Computed values

Crystal & Symmetry & System & Functional & Remark & Result & experiment \\
\hline
HfBi$_2$PbO$_6$ & R32 & at a pressure of 6 GPa & r2SCAN & - & m$_h$* (harmonic average over directions) 0.680 mₑ & - \\
SnMgGe$_2$N$_4$ & Cm & - & r2SCAN & - & m$_h$* (harmonic average over directions) 0.861 mₑ & - \\
AlIn$_2$P$_3$ & P3m1 & - & GLLB-SC & - & m$_h$* (harmonic average over directions) 0.254 mₑ & - \\
sphalerite-type CdTe & - & - & LDA (VWN) & - & m$_h$* (harmonic average over directions) 0.082 mₑ & hole mass = 0.72 m_e \\
NbTaO$_5$ & Pm & -1.2% (010) biaxial strain & PBE & doubtful & m$_h$* (harmonic average over directions) 2.134 mₑ & - \\
ZnCdAs$_4$ & F222 & - & vdW-DF-cx & - & m$_h$* (harmonic average over directions) 0.221 mₑ & - \\
1T-HfSe2 & P-3m1 & +3% biaxial strain in the (0001) plane & rev-vdW-DF2 & - & m$_h$* (harmonic average over directions) 0.488 mₑ; strain energy per atom 18.81 meV/atom; direction-averaged in-plane stress σ$_{ip}$ (positive for tension) 3.773 GPa & - \\
Ti$_2$HfPb$_3$O$_9$ & Cmmm & - & SCAN & doubtful & m$_h$* (harmonic average over directions) 0.490 mₑ & - \\
TiSi$_3$O$_8$ & Immm & - & PBE & - & m$_h$* (harmonic average over directions) 1.517 mₑ & - \\
LiAuO & Fddd & - & PBEsol & - & m$_h$* (harmonic average over directions) 0.329 mₑ & - \\
MoW$_3$O$_{12}$ & I4mm & -1.5% (100) biaxial strain & PBEsol & doubtful & m$_h$* (harmonic average over directions) 1.704 mₑ & - \\
BiAlO3 & R3m & - & PBE & - & m$_h$* (harmonic average over directions) 1.410 mₑ & - \\
Sr2HfPbO6 & P4/mmm & - & PBEsol & doubtful & m$_h$* (harmonic average over directions) 0.558 mₑ & - \\
AuLiBr$_2$ & R$\bar{3}$m & - & PBEsol & - & m$_h$* (harmonic average over directions) 0.699 mₑ & - \\
As$_2$Te$_3$ & C2/m & +1.6% uniaxial deformation along [100] & PBE+D3(BJ) & doubtful: the gap is so narrow that the bands may be inverted & m$_h$* (harmonic average over directions) 0.123 mₑ & unstrained As2Te3 (C2/m): hole mass = 0.5 m_e \\
TiZrSr$_2$O$_6$ & Fm$\bar{3}$m & at the lattice parameters of Ba$_2$ZrTiO$_6$ & PBE & doubtful & m$_h$* (harmonic average over directions) 1.286 mₑ & - \\
NbTa$_3$N$_4$O$_4$ & Cm & - & PBE & doubtful & m$_h$* (harmonic average over directions) 1.226 mₑ & - \\
In2Al4NP5 & Cm & - & r2SCAN & - & m$_h$* (harmonic average over directions) 0.278 mₑ & - \\
Cs2GeSnBr2Cl4 & I4/mmm & - & PBEsol & doubtful: the gap is so narrow that the bands may be inverted & m$_h$* (harmonic average over directions) 0.040 mₑ & - \\
NbPO5 & Cc & - & PBE & doubtful: the cell's symmetry or starting geometry may have kept it from a lower structure & m$_h$* (harmonic average over directions) 1.659 mₑ & - \\
SnSiGeO$_6$ & P1 & - & PBEsol & doubtful & m$_h$* (harmonic average over directions) 3.889 mₑ & - \\
GeSi$_3$O$_8$ & P$\bar{4}$ & +3% uniaxial deformation along [100] & PBEsol & doubtful & m$_h$* (harmonic average over directions) 4.195 mₑ & - \\
Cd$_3$SSe$_2$ & R3 & - & PBE+D3(BJ) & - & m$_h$* (harmonic average over directions) 0.222 mₑ & - \\
Ga$_5$P$_2$As$_3$ & I$\bar{4}$m2 & -1% uniaxial deformation along [100] & vdW-DF-C09 & - & m$_h$* (harmonic average over directions) 0.103 mₑ & - \\
HfIn$_8$SiO$_{16}$ & P$\bar{1}$ & at a pressure of 6 GPa & TPSS & doubtful & m$_h$* (harmonic average over directions) 4.013 mₑ & - \\
AlB3N4 & Imm2 & - & GLLB-SC & doubtful & m$_h$* (harmonic average over directions) 1.244 mₑ & - \\
PbS$_2$O$_5$ & P2$_1$/c & +1% (001) biaxial strain & PBE & - & m$_h$* (harmonic average over directions) 1.582 mₑ & - \\
NbAlSr$_2$O$_6$ & P4/mmm & - & r2SCAN & doubtful & m$_h$* (harmonic average over directions) 1.381 mₑ & - \\
GaInY$_6$N$_8$ & C2/m & +1.6% [010] uniaxial strain, lateral dimensions fixed & LDA & - & m$_h$* (harmonic average over directions) 0.767 mₑ; strain energy per atom 3.213 meV/atom; axial stress under uniaxial loading (tensile positive) 5.001 GPa & - \\
Ba3B2N4 & P212121 & +2.4% biaxial strain in the (001) plane & r²SCAN+D3(BJ) & doubtful & m$_h$* (harmonic average over directions) 4.880 mₑ & - \\
Bi$_4$S$_3$Te$_3$ & R3m & +2% uniaxial deformation along [1$\bar{1}$00] & LDA & doubtful: the gap is so narrow that the bands may be inverted & m$_h$* (harmonic average over directions) 0.211 mₑ & - \\
TlGeI$_3$ & R3m & - & PBEsol & - & m$_h$* (harmonic average over directions) 0.074 mₑ & - \\